Calculations on the reaction AlH2(N(CH3)3)* → AlH2* + N(CH3)3* on Al-terminated γ-TiAl(110) with optB88-vdW//rev-vdW-DF2 (remark: the same calculation in rev-vdW-DF2 missed its lab check) yield an activation energy (E_a) relative to the adsorbed reactant state of 0.54 eV. Calculations on the reaction RuCp2* → Ru(Cp)* + (Cp)* on Ru(10-15) with optB88-vdW//rev-vdW-DF2 (remark: the same calculation in rev-vdW-DF2 missed its lab check; DFT didn't follow the whole path) yield an activation energy (E_a) relative to the adsorbed reactant state of 0.21 eV and an apparent activation energy relative to the gas-phase reactant of -3.10 eV. With rev-vdW-DF2, we obtain for the reaction MoCp2* → Mo(Cp)* + (Cp)* on Mo(321) (remark: this method missed its lab check; the barrier may be too low, as DFT didn't follow the whole path) an activation energy (E_a) relative to the adsorbed reactant state of 0.27 eV. Calculations on CH2NCH* → CH2NC* + H* on the Si-terminated NiSi2(111) surface with rev-vdW-DF2 (remark: this method missed its lab check; the surface itself rearranges) yield an activation energy (E_a) relative to the adsorbed reactant state of 1.27 eV. With r2SCAN+rVV10//rev-vdW-DF2, we obtain for the surface reaction SiH2CH3_ads → CH3_ads + SiH2_ads on Mo5Si3(110), Si termination (remark: the same calculation in rev-vdW-DF2 missed its lab check) an activation energy (E_a) relative to the adsorbed reactant state of 1.84 eV. With r2SCAN+rVV10//rev-vdW-DF2, we obtain for the reaction BN* → B* + N* on Si-terminated C54-TiSi2(111) (remark: the same calculation in rev-vdW-DF2 missed its lab check; the surface itself rearranges; the barrier may be too low, as DFT didn't follow the whole path) an activation energy (E_a) relative to the adsorbed reactant state of 1.44 eV. With RPBE//rev-vdW-DF2, we obtain for SiH3F(ads) → SiH2F(ads) + H(ads) on the W(110) surface (remark: it probably has a faster way to split) an activation energy (E_a) relative to the adsorbed reactant state of 0.05 eV and an apparent activation energy relative to the gas-phase reactant of -2.08 eV. Calculations on the surface reaction Ir(CH2CHCH2)* → Ir(CH2CHCH)* + H* on the Si-terminated IrSi(011) surface (axes b < a < c) with RPBE//rev-vdW-DF2 (remark: the barrier may be too low, as DFT didn't follow the whole path) yield an activation energy (E_a) relative to the adsorbed reactant state of 1.62 eV. With RPBE//rev-vdW-DF2, we obtain for the reaction Co(Cp)* → Co(cyclo[CCHCHCHCH])* + H* on Co(0001) an activation energy (E_a) relative to the adsorbed reactant state of 1.60 eV. Calculations on the reaction TiCp(NH)Cl2* → TiCpNCl2* + H* on N/Ti-terminated TiN(100) with r2SCAN+rVV10//rev-vdW-DF2 (remark: the same calculation in rev-vdW-DF2 missed its lab check) yield an activation energy (E_a) relative to the adsorbed reactant state of 1.06 eV. With r2SCAN+rVV10//rev-vdW-DF2, we obtain for Co(PF2)(PF3)* → Co(PF3)* + PF2* on Al/Co-terminated CoAl(110) (remark: the same calculation in rev-vdW-DF2 missed its lab check; the energy of spin polarization is rev-vdW-DF2's; may be too high, as its change with spin is borrowed; an earlier saddle may be higher; the slab's lower magnetic state isn't used) an activation energy (E_a) relative to the adsorbed reactant state of 0.78 eV. Calculations on CH3C(CH3)OH(ads) → CH3C(CH3)O(ads) + H(ads) on the Ir(111) surface with rev-vdW-DF2 (remark: this method missed its lab check) yield an activation energy (E_a) relative to the adsorbed reactant state of 0.68 eV. With r2SCAN+rVV10//rev-vdW-DF2, we obtain for CF2O(ads) → CFO(ads) + F(ads) on the Cu(111) surface (remark: the same calculation in rev-vdW-DF2 missed its lab check) an activation energy (E_a) relative to the adsorbed reactant state of 0.21 eV and an apparent activation energy relative to the gas-phase reactant of -0.04 eV. With r2SCAN+rVV10//rev-vdW-DF2, we obtain for the reaction MoI* → Mo* + I* on Si-terminated tetragonal MoSi2(112) (remark: the same calculation in rev-vdW-DF2 missed its lab check) an activation energy (E_a) relative to the adsorbed reactant state of 0.85 eV. Calculations on the reaction Ti(Cp)* → Ti* + (Cp)* on Al-terminated Al3Ti(110) with rev-vdW-DF2 (remark: this method missed its lab check) yield an activation energy (E_a) relative to the adsorbed reactant state of 2.42 eV. With rev-vdW-DF2, we obtain for the reaction Al(CH3)F2* → Al(CH3)F* + F* on Al-terminated RuAl(100) (remark: this method missed its lab check) an activation energy (E_a) relative to the adsorbed reactant state of 1.06 eV and an apparent activation energy relative to the gas-phase reactant of -1.36 eV. With rev-vdW-DF2, we obtain for the surface reaction AlH2(Me-amd)(ads) → AlH2(ads) + Me-amd(ads) on Al/Ni-terminated NiAl(110) (Me-amd: N,N'-dimethylacetamidinate) (remark: this method missed its lab check) an activation energy (E_a) relative to the adsorbed reactant state of 0.67 eV and an apparent activation energy relative to the gas-phase reactant of -1.48 eV. With optB88-vdW//rev-vdW-DF2, we obtain for SiClF3* → SiClF2* + F* on the Ni/Si-terminated NiSi(010) surface (lattice parameters b < a < c) (remark: the same calculation in rev-vdW-DF2 missed its lab check) an activation energy (E_a) relative to the adsorbed reactant state of 0.77 eV and an apparent activation energy relative to the gas-phase reactant of 0.43 eV. Calculations on the reaction SiI3OC(CH3)(CHC(CH3)(O))* → SiI2OC(CH3)(CHC(CH3)(O))* + I* on Si-terminated CoSi2(111) with optB88-vdW//rev-vdW-DF2 (remark: the same calculation in rev-vdW-DF2 missed its lab check; a lower, chelated state may have been missed) yield an activation energy (E_a) relative to the adsorbed reactant state of 0.49 eV. With RPBE//rev-vdW-DF2, we obtain for the reaction AlH(N(CH3)3)* → Al(N(CH3)3)* + H* on Pt(111) (remark: a pose with a barely broken bond is lower; the saddle is mainly another motion than the bond's breaking) an activation energy (E_a) relative to the adsorbed reactant state of 0.04 eV. Calculations on the reaction Rh(CH3CH(CH2)CH3)(PF3)2* → Rh(PF3)2* + CH3CH(CH2)CH3* on Al/Rh-terminated RhAl(110) with optB88-vdW//rev-vdW-DF2 (remark: the same calculation in rev-vdW-DF2 missed its lab check) yield an activation energy (E_a) relative to the adsorbed reactant state of 0.53 eV. With optB88-vdW//rev-vdW-DF2, we obtain for the surface reaction Al(N(CH3)2)(C5H5)* → Al(N(CH3)2)* + C5H5* on IrAl(110) (Al/Ir termination) (remark: the same calculation in rev-vdW-DF2 missed its lab check) an activation energy (E_a) relative to the adsorbed reactant state of 0.35 eV. With rev-vdW-DF2, we obtain for the surface reaction CCHCHCHCCHCHC_ads → CCHCHCHC_ads + CHCHC_ads on Rh(111) with an I precoverage of 3.0 × 10¹⁴ atoms/cm² (in-plane cell area 1.01 nm²) (remark: this method missed its lab check on clean surfaces' barriers) an activation energy (E_a) relative to the adsorbed reactant state of 1.16 eV, an activation energy of the reverse reaction from the separately adsorbed products of 1.45 eV and a ΔΔE_TS (covered − clean, each vs. gas phase) of 0.65 eV. Calculations on CH3CHCHC(CH3)O* → CH3CCHC(CH3)O* + H* on Al/Sc-terminated Al3Sc(111) with optB88-vdW//rev-vdW-DF2 (remark: the same calculation in rev-vdW-DF2 missed its lab check) yield an activation energy (E_a) relative to the adsorbed reactant state of 0.93 eV and an apparent activation energy relative to the gas-phase reactant of -1.37 eV.